Computed values

Crystal & System & Theory & Remark & Result \\
\hline
Cd-doped AlAs (F-43m, 6.25% of Al sites substituted, 1.4×10²¹ cm⁻³) & without spin-orbit coupling, periodic arrangement of neutral dopant atoms, undoped bulk r2SCAN cell dimensions & r2SCAN meta-GGA & not checked against measurements & hole Fermi energy E_v − E_F of the undoped host at equal hole density in the rigid-band approximation 0.228 eV; electronic density of states at E_F from the undoped band structure, held rigid with the same number of valence band holes 9e+21 per eV per cm³ \\
Zn-doped BAs (F-43m, 3.12% of B sites substituted, 1.1×10²¹ cm⁻³) & without spin-orbit coupling, periodic arrangement of neutral dopant atoms, undoped bulk r2SCAN cell dimensions & r2SCAN meta-GGA & not checked against measurements & height of the valence-band maximum (VBM) above the Fermi energy 0.352 eV; E_CBM − E_F 1.551 eV \\
GaSb (F-43m) with Cd on 6.25% of the Ga sites (1.1×10²¹ cm⁻³) & periodic array of neutral dopants, at the undoped r2SCAN+rVV10 lattice, no spin-orbit coupling & r2SCAN meta-GGA & not checked against measurements & hole Fermi energy E_v − E_F of the undoped host at equal hole density in the rigid-band approximation 0.388 eV; electronic density of states at E_F from the undoped band structure, held rigid with the same number of valence band holes 4.8e+21 per eV per cm³ \\
InSb (F-43m) with Mg on 3.12% of the In sites (4.5×10²⁰ cm⁻³) & periodic array of neutral dopants, at the undoped r2SCAN+rVV10 lattice, no spin-orbit coupling & LAK on r2SCAN geometries & not checked against measurements & hole Fermi energy E_v − E_F of the undoped host at equal hole density in the rigid-band approximation 0.198 eV; electronic density of states at E_F from the undoped band structure, held rigid with the same number of valence band holes 3.6e+21 per eV per cm³ \\
GaP (F-43m) with Cd on 6.25% of the Ga sites (1.5×10²¹ cm⁻³) & periodic array of neutral dopants, at the undoped r2SCAN lattice, no spin-orbit coupling & r2SCAN meta-GGA & not checked against measurements & hole Fermi energy E_v − E_F of the undoped host at equal hole density in the rigid-band approximation 0.335 eV; electronic density of states at E_F from the undoped band structure, held rigid with the same number of valence band holes 7.3e+21 per eV per cm³ \\
GaAlAs2 (P-4m2) with Zn on 3.12% of the Ga sites (3.4×10²⁰ cm⁻³) & ordered alloy, periodic array of neutral dopants, at the undoped r2SCAN lattice, no spin-orbit coupling & r2SCAN meta-GGA & not checked against measurements & hole Fermi energy (E_v − E_F) with the acceptors replaced by host atoms and their holes compensated by jellium 0.121 eV \\
GaAs (space group F-43m) doped with 3.4×10²⁰ cm⁻³ Ca occupying 1.56% of the Ga sublattice & without spin-orbit coupling, periodic arrangement of neutral dopant atoms, undoped bulk r2SCAN cell dimensions & r2SCAN meta-GGA & not checked against measurements & height of the valence-band maximum (VBM) above the Fermi energy 0.106 eV; E_CBM − E_F 1.018 eV \\
GaAlAs2 (P-4m2) doped with magnesium to 3.4×10²⁰ cm⁻³ (3.12% of the aluminum sites) & ordered alloy, periodically repeated neutral dopants, lattice constants fixed at the undoped r2SCAN values, no SOC & r2SCAN meta-GGA & not checked against measurements & hole Fermi energy (E_v − E_F) with the acceptors replaced by host atoms and their holes compensated by jellium 0.121 eV \\